DFT results

dilithium sulfate (I-42d), element: Li, temperature: 600, vacancies: 2 by PET-MAD, by classical dynamics (remark: perhaps an upper limit) -> log10 of Li's tracer diffusion coefficient (or its upper limit) at 600 K with 2% of its sites empty, in dynamics under a universal potential -5.98 cm²/s
KLiO (Cmce), element: Li, temperature: 600, vacancies: 2 by PET-MAD, by classical dynamics (remark: an upper limit) -> log10 of Li's tracer diffusion coefficient (or its upper limit) at 600 K with 2% of its sites empty, in dynamics under a universal potential -7.72 cm²/s, log10 of Li's ionic conductivity (or its upper limit) at 600 K with 2% of its sites empty, in dynamics under a universal potential -2.90 S/cm
Cs2Li3TlO4 (Ibam), element: Li, temperature: 600, vacancies: 2 by PET-MAD, by classical dynamics (remark: an upper limit) -> log10 of Li's tracer diffusion coefficient (or its upper limit) at 600 K with 2% of its sites empty, in dynamics under a universal potential -7.91 cm²/s, log10 of Li's ionic conductivity (or its upper limit) at 600 K with 2% of its sites empty, in dynamics under a universal potential -3.19 S/cm